Calculated properties

Q: What does DFT (r2SCAN) give for the (0001) surface of yttrium carbide Y3C2 (space group P-3m1, trigonal)?
A: The E_vac − EF is 3.6 eV.